Calculated properties

Calculations on the reaction Si-N + H2 → Si-H + H-N of one molecule with one Si-N bond in Si3N4 glass (for one 1.79 Å Si–N bond chosen for its low-energy transition state, attacked Si coordinated by 4 N, leaving N by 3 Si, Si–N–Si angles 108° and 123° to that bond) with r2SCAN+rVV10 (remark: a learned potential made the glass) yield a zero-point vibrational energy correction for the pre-reactive complex with respect to the separated molecule and glass of 0.19 eV and a ZPE correction to the reaction energy (from the gas-phase molecule and pristine glass) of 0.30 eV.